Calculated properties

Within r2SCAN+rVV10, SiMe3Cl adsorbed on Si(100)-(2×1), with one OH and one H on each dimer, and every OH on the same side of the row (molecularly adsorbed at 0.85 per nm²) is found to have a length of the shortest O-H···Cl H-bond, measured from the surface H atom to the acceptor of 2.30 angstrom, a largest change in Si–Cl bond distance upon adsorption of 0.052 angstrom and a largest change in Si–C bond distance upon adsorption of -0.011 angstrom. The reaction Si-O + H2 → Si-H + H-O of one molecule with one Si-O bond in Si27C18O45H54 model of organosilicate glass (SiCOH) with a methyl-to-silicon ratio of 2:3 (for one 1.64 Å Si–O bond selected for low transition-state energy, attacked Si coordinated by 3 O and 1 C, leaving O by 2 Si, Si–O–Si angle 127°) was studied in transition-state theory on r2SCAN+rVV10 (remark: not checked against measurements; the glass is a bond-switching model; no tunnelling or back reaction), where its decadic logarithm of the kinetic prefactor in s⁻¹ with the zero-point vibrational term at 900 °C equals 10.8. Within r2SCAN+rVV10//rev-vdW-DF2, NiCp adsorbed on Al/Ni-terminated NiAl(110) precovered with 0.6 Ni(Cp) per nm² (1.64 nm² cell) (remark: the same calculation in rev-vdW-DF2 missed its lab check on clean surfaces; the clean surface's cell may differ in width) is found to have an adsorption energy difference from the bare surface (positive if weaker) of 0.06 eV. a 4-atom Cu cluster on β-Si3N4(0001) with 6.0 Si-H and 6.0 NH per nm² (unreacted with the surface) was studied in r2SCAN+rVV10 (remark: this method missed its lab check; rests on an intact structure that is metastable against reacting with the surface; the flat form isn't level), where its energy of the heaped or upright form less the flat-lying form equals -0.06 eV. Within RPBE//rev-vdW-DF2, Ru(C6H6)(chd) adsorbed on Ru/Si-terminated CsCl-type RuSi(110) (chd: 1,3-cyclohexadiene) (remark: the same calculation in rev-vdW-DF2 missed its lab check) is found to have an adsorption energy E_ads (negative = bound) of 0.45 eV and a formation energy relative to Ru(s), CH4(g) and H2(g) of 15.78 eV. Tricarbonyl(trimethylenemethane)ruthenium adsorbed on clean Ru(0001) surface (surface cell area 1.01 nm²) was studied in rev-vdW-DF2//r2SCAN+rVV10 (remark: this method missed its lab check on desorption; the adsorbed molecule has a nearly broken bond), where its molecular adsorption energy (negative if bound) equals -3.54 eV. Within r2SCAN on HSE06 geometries, N on O's site next to interstitial H in β-Ga2O3 (C2/m) (charge +1, spin 1/2, on the O site with 3 Ga at a mean 1.87 Å, about C1 symmetry, nucleus: H with 1 O at 1.05 Å, part of the defect, 3.29 Å from the atom with the most spin) (remark: this charge is never the stable one) is found to have a ¹H isotropic hyperfine coupling constant of 0.03 MHz, an electron–nuclear dipolar coupling A_dip of ¹H (A∥ = A_iso + 2A_dip) of 1.91 MHz and a Voronoi spin population of the atom of 0.000 electrons. Within rev-vdW-DF2, Mo(NH3)F6 adsorbed on Mo/N-terminated β-Mo2N(001) is found to have a shortest F–Mo bond length between adsorbate and surface of 2.08 angstrom, a max. Mo-F bond length (adsorbate) of 2.14 angstrom and a Mo–N bond length in the adsorbate of 2.21 angstrom. Within CCSD(T)//PBE0-D3(BJ), the gas-phase reaction B(OMe)3 + H2O → B(OH)(OMe)2 + MeOH (remark: not checked against measurements; the barrier from the reactants' complex may be much higher) is found to have an enthalpy of activation, ΔH‡, at T = 298 K for a single step, with separated reactants as the zero of enthalpy of 96.6 kJ mol⁻¹. an isolated neutral Cl–La atom pair (b = 0 trajectory on the lowest electronic state found, as a function of relative translational energy) was studied in scalar-relativistic r2SCAN (remark: not checked against measurements), where its minimum approach distance at an energy of 300 eV equals 0.849 angstrom, its minimum approach distance at an energy of 1000 eV equals 0.589 angstrom and its minimum approach distance at an energy of 3000 eV equals 0.4019 angstrom. Within rev-vdW-DF2 with HSE06 band edges, a substitutional N impurity at the F site in α-AlF3 (Δμi = 0 for all elements, relative to the elemental phases) (remark: not checked against measurements) is found to have a defect formation energy with EF halfway between the VBM and CBM of 7.73 eV and a most stable charge state with the Fermi level at midgap of 0.00 e. the gas-phase dissociation Ge(CH2tBu)Cl3 → Ge(CH2tBu)Cl2 + Cl was studied in ωB97M-V//ωB97X-D3(BJ) (remark: not checked against measurements), where its bond dissociation energy at 0 K equals 3.97 eV. tetragonal (P42/nmc) HfO2 with N on 3.12% of the anion sites and compensating vacancies on 1.56% of the O sites (stress-free, Hf32O61N2 cell) was studied in LDA (remark: not checked against measurements; the tetragonal cell is distorted, and is tetragonal only on average), where its min(apc, bpc, cpc) equals 5.013 angstrom, its intermediate pseudocubic lattice parameter equals 5.027 angstrom and its longest cell edge in the pseudocubic setting equals 5.087 angstrom. Sc_Cu at the (111) CTB in Cu (Fm-3m, cubic) was studied in RPBE on r2SCAN geometries (remark: not checked against measurements), where its ΔE_seg (site adjacent to the fault plane, nearest position, negative = segregation favored) equals -0.013 eV and its segregation energy at the lowest-energy site near the fault (negative = bound) equals -0.017 eV. Within RPBE on rescaled rev-vdW-DF2 geometries, the atomic B adsorbate on the Mo(110) slab (lowest-energy site at a coverage of 1.8 B/nm²) (remark: the same calculation in rev-vdW-DF2 missed its lab check on pure metals) is found to have an adsorption energy of B relative to gas-phase BH3 − 3/2 H2 (negative = exothermic) of -0.73 eV. Within optB88-vdW//rev-vdW-DF2, loss of one H atom from adsorbed SiHCl to the surface, forming SiCl* and H*, on Si-terminated Mo5Si3(110) (remark: the same calculation in rev-vdW-DF2 missed its lab check) is found to have an intrinsic activation energy of the surface step, from the adsorbed reactant of 0.64 eV. An O atom (bonded to 1 Ga and 2 Zn; 3.58 Å from the defect) at an O vacancy holding one H (charge -1; as H on metal; the missing O was bonded to 2 In and 1 Ga; nearest metals Ga at 1.7 Å, In at 2.6 Å, Ga at 3.2 Å, Zn at 3.3 Å and In at 3.5 Å) in InGaZnO4 (amorphous, low density, 4.75 g/cm³) was studied in HSE06 on r2SCAN geometries (remark: such values missed their lab check; a learned potential made the glass; it may ionize in a larger cell; metals trap two of the electrons, and in HSE06 such forms are almost never as stable as charge +1), where its NQCC C_Q for ¹⁷O equals 4.08 MHz. The mean line of the regular O atoms 3 to 5.5 Å from the metal in the amorphous HfO2 in a stack of TaN(001)–amorphous HfO2–TaN(001) junction was studied in PBEsol on r2SCAN geometries (remark: one small model of the interface), where its 1σ site-to-site variation in initial-state ΔBE(O 1s) equals 0.25 eV. Within r2SCAN+rVV10, Pca2₁ ZrO2 with 3.12% Te on the cation sites (fully relaxed, one Zr31TeO64 special quasirandom structure (SQS), single-domain, x_1 along the long axis and x_3 along P, with P referenced to fluorite) (remark: not checked against measurements) is found to have a stiffness coefficient C44 of 87 GPa, a stiffness coefficient C55 of 90 GPa and a stiffness coefficient C66 of 122 GPa. an isolated neutral Ne–Co atom pair (lowest state found, referenced to the free atoms) was studied in scalar-relativistic PBE0 (remark: not checked against measurements), where its interaction energy at a separation of 1 Å equals 42.60 eV, its interaction energy at a separation of 1.1 Å equals 26.30 eV, its interaction energy at a separation of 1.2 Å equals 16.34 eV, its interaction energy at a separation of 1.3 Å equals 10.13 eV, its interaction energy at a separation of 1.4 Å equals 6.444 eV and its interaction energy at a separation of 1.5 Å equals 4.236 eV. Hf5Pd9P7 (Amm2, orthorhombic) (after r2SCAN structural relaxation, unit cell with a < c < b) was studied in LAK + Boltzmann transport with a constant mean free path (remark: the same calculation in r2SCAN missed its lab check; so anisotropic that a polycrystal's value can lie far from the mean), where its ordinary Hall effect (OHE) coefficient in a weak a-axis magnetic field at 295 K (negative for electrons) equals -6.66 ×10⁻¹⁰ m³/C, its low-field ordinary Hall constant at 295 K for a field applied along the b direction (positive if hole-like) equals 2.86 ×10⁻¹⁰ m³/C, its RH (ordinary, B → 0, B ∥ c, T = 295 K, negative if electron-like) equals 21.3 ×10⁻¹⁰ m³/C and its ordinary ⟨RH⟩ (295 K, B → 0, orientation average) equals 5.84 ×10⁻¹⁰ m³/C. geversite (PtSb2) (r2SCAN-relaxed structure) was studied in PBEsol (remark: it has a gap, or nearly one, in some functional, so may be no metal), where its average Fermi velocity equals 4.01 ×10⁵ m/s. Within r2SCAN, GaAs (F-43m, cubic) (constant hydrostatic P = −2 GPa, (111)[11-2] shear, other σij relaxed, stress and strain referenced to the state under P alone) is found to have a change in volume when sheared to 42% strain of -4.1 %, a change in volume when sheared to 45.5% strain of -5.0 %, a change in volume when sheared to 49% strain of -6.0 % and a change in volume when sheared to 52.5% strain of -7.0 %. An O atom (bonded to 2 In and 2 Zn at 1.93 to 2.23 Å) in amorphous In-Zn-O with In:Zn = 1:1 (non-defective cell, melt-quench realization 1) was studied in LAK on r2SCAN geometries (remark: such values missed their lab check; a learned potential made the glass), where its NQCC C_Q for ¹⁷O equals -1.21 MHz.